Computed values

formula  space group  case  method  remark  result
cubic zinc-blende ZnO with 4.17% of the cations substituted by Na and 4.17% by Ga  -  stress-free, one quasi-random Zn44Na2Ga2O48 cell  r2SCAN meta-GGA  not checked against measurements  unit-cell edge length a 4.567 angstrom
polar orthorhombic (Pca21) HfO<sub>2</sub> with Ba on 6.25% of the cation sites and compensating vacancies on 3.12% of the O sites  -  (111) film at -2% biaxial strain, one quasi-random Hf30Ba2O62 cell, single domain, axis 1 the long one and 3 along the polarization as counted from fluorite  DFT-LDA  not checked against measurements  stiffness tensor element c<sub>11</sub> 414 GPa; stiffness tensor element c<sub>22</sub> 341 GPa; stiffness tensor element c<sub>33</sub> 333 GPa; stiffness tensor element c<sub>23</sub> 113 GPa; stiffness tensor element c<sub>13</sub> 133 GPa; stiffness tensor element c<sub>12</sub> 166 GPa
atomic H adsorbed on Ru(10-15) precovered with 1.2 dmpd per nm²  -  1.69 nm² cell, dmpd: 2,4-dimethylpentadienyl  r2SCAN+rVV10//rev-vdW-DF2  the same calculation in rev-vdW-DF2 missed its lab check on clean surfaces  formation energy with H<sub>2</sub>(g) as the reference state -0.75 eV
fluorinated monoclinic HfO<sub>2</sub>(001) surface with 7.6 bridging F atoms per nm²  -  S atom (bonded to H and C, and to Hf of the surface; donating an H bond to O) of intact adsorbed EtSH, coverage 0.95 per nm²  r2SCAN+rVV10  one of several forms of this termination; the surface is metastable, as it has a lower form  S–H bond length 1.36 angstrom; S–C bond length 1.83 angstrom; S–Hf(surf) bond length 2.75 angstrom; H-bond distance between its own H and the accepting O atom 2.01 angstrom; vertical offset Δz from the highest non-H atom of the pre-adsorption surface 1.5 angstrom
low-cristobalite SiO<sub>2</sub>(101) (single-silanol coverage: 4.9 nm⁻²)  -  band of the antisymmetric deformation of CH3 bonded to Al (2 modes per cell) at the reacting site after the step O-SiMe3* + AlMe2(OiPr) → O-AlMe(OiPr)* + SiMe4 (earlier: SiMe3(NMe2) binds at O-H and loses NMe2 as HNMe2), 1.6 nm² cell  rev-vdW-DF2  such values missed their lab check in r2SCAN+rVV10; the product may have lower forms  intensity-weighted harmonic frequency ΣI_iω_i/ΣI_i 1405 cm-1
indium gallium zinc oxide  P2/m  complex formed by magnesium replacing zinc and a vacancy on the indium sublattice (MgZn–VIn), with its cations ordered, on the In site with 6 O neighbours at a mean 2.19 Å, net spin 2 μB at charge -1 and 1 μB at charge -2  r2SCAN + one-dimensional multiphonon theory with HSE06 coupling  the same atoms are lower as another defect; from an extrapolated curve; near or past the s-wave limit, so it only shows fast capture; such values missed their lab check badly, and real capture can be far faster  hole-capture cross section of the -2 charge state at 300 K, direct multiphonon process 1.6e-13 cm²
RuAl  Pm-3m  Ga migration by the vacancy mechanism, on Ru's site, paired with a vacancy of Ru  PBEsol on r2SCAN geometries  not checked against measurements  solute–vacancy binding energy (positive = attractive) 0.28 eV
Tm-doped, O-deficient tetragonal HfO<sub>2</sub> (P42/nmc) with Tm on 6.25% of cation sites and compensating vacancies on 1.56% of O sites  -  stress-free, one quasi-random Hf30Tm2O63 cell  DFT (PBEsol)  the same calculation in r2SCAN+rVV10 missed its lab check  total energy relative to the ferroelectric orthorhombic phase (Pca21) 39.2 meV per formula unit
shorted metal-ferroelectric-metal structure of Pca2_1 Hf<sub>0.5</sub>Zr<sub>0.5</sub>O<sub>2</sub>(111) with Ru(0001) as top and bottom electrodes  -  6 cation planes thick, ordered alloy, hcp Ru strained to fit the film, abrupt single-domain model, polarization counted from cubic fluorite, with Mo in place of the metal of the electrode's first plane at its top interface, at the top electrode  PBEsol on r2SCAN+rVV10 geometries  the same calculation in r2SCAN+rVV10 missed its lab check; includes any change in the interface's bonding  change in the interfacial barrier E<sub>C</sub> − E<sub>F</sub> on ferroelectric switching (P away from minus toward the electrode) -0.12 eV
monolayer MoS2, after adsorbing 1.4 H per nm²  -  1.40 nm² cell  r2SCAN+rVV10  -  mean atoms-in-molecules (AIM) charge by Bader partitioning for added H with S coordination number 1 -0.01 e; mean H-S bond length for added hydrogen bonded to 1 S 1.391 angstrom
indium monophosphide  F-43m  primary knock-on phosphorus atom, bonded to 4 In, 144-atom cell at 0 K, kicked about 3° off [110], 33° from pointing at a bonded neighbour, on a line that passes 0.2 Å from the P atom 4.2 Å ahead  r2SCAN molecular dynamics  not checked against measurements; may be off, as a trajectory didn't conserve energy well; from the kinematics of one head-on collision with a free atom  lowest Xe ion impact energy that can deliver the threshold recoil for any residual damage 26.5 eV; minimum electron kinetic energy to reach the recoil threshold for any residual lattice damage 194 keV
amorphous mixed oxide of indium, gallium and zinc in the atomic proportions 1:3:6  -  O atom (bonded to 1 Ga and 2 Zn; 2.72 Å from the defect) at interstitial H (charge -1; as H on metal; nearest metals Zn at 1.6 Å, Zn at 1.8 Å, Ga at 2.5 Å, Zn at 3.1 Å and Zn at 3.3 Å)  r2SCAN meta-GGA  such values missed their lab check; a learned potential made the glass; usually not the lowest form at this charge  NQCC C_Q for ¹⁷O 5.32 MHz; quadrupolar asymmetry 0.05
gallium monoarsenide  F-43m  substitutional Cr on the Ga site at the Ga core of the undissociated 60° dislocation, Burgers vector 1/2⟨110⟩, line along ⟨110⟩, glide plane (111), core structure: glide set, with a 5/7 ring and a single period, one defect per 16.0 Å of line  dielectric-dependent r2SCAN hybrid on r2SCAN geometries  the same calculation in r2SCAN missed its lab check in Si; includes the potential of a charged line, which depends on the cell  binding energy to the dislocation in charge state -1 (positive = attractive) 0.87 eV
amorphous In-Ga-Zn oxide (In:Ga:Zn = 5:1:3)  -  14 O atoms (those within 4 Å of the defect) at an O vacancy holding two H (charge 0; as two H on metals; the missing O was bonded to 2 In, 1 Ga and 1 Zn; nearest metals Zn at 2.1 Å, Ga at 2.1 Å, In at 2.2 Å, In at 2.3 Å and In at 3.4 Å)  r2SCAN meta-GGA  not checked against measurements; a learned potential made the glass  mean initial-state ΔE<sub>B</sub>(O 1s) relative to the same atoms with no defect -0.04 eV
an adlayer of NH2 on Ir(100)  -  1.19 nm² cell  optB88-vdW//rev-vdW-DF2  the surface itself rearranges; a forced packing, past saturation  adsorbate formation energy averaged over the layer, 14.3 nm⁻², with chemical potentials set by NH<sub>3</sub>(g) and H<sub>2</sub>(g) 0.07 eV
the aqueous cleavage of the Si-N bond of Si(NHSiH3)(NH2)2-NH2 (a cluster model of silicon nitride) by two HF  -  3 further explicit waters, etchant at 1 mol/L, its parts already together, associative path  PBE0-D3(BJ)/SMD//B3LYP-D4  this method missed its lab check  Gibbs free energy of TS3 (Si–O bond formation with H transfer) relative to the separated reactants at 25 °C -31.8 kJ/mol; ΔG(separated reactants → adduct Int4) at 25 °C -61.2 kJ/mol; ΔG of the fifth intermediate (adduct) vs. separated reactants at 25 °C -52.6 kJ/mol; TS4 Gibbs energy ΔG referenced to the separate reactants at 25 °C (transfer of hydrogen) -49.5 kJ/mol; free energy of the sixth intermediate, an adduct, with respect to the isolated reactants at 25 °C -111.4 kJ/mol; ΔG of TS5 (Si–N cleavage) vs. separated reactants at 25 °C -75.0 kJ/mol